formula	symmetry	method	wavelength (dip in reflectance) [nm]	reflectance (dip in reflectance) [%]
Sc2Ru2Ga	Immm	r2SCAN meta-GGA	400	50
Ba2ZnIn3Sn4	P-4m2	r2SCAN meta-GGA	720	56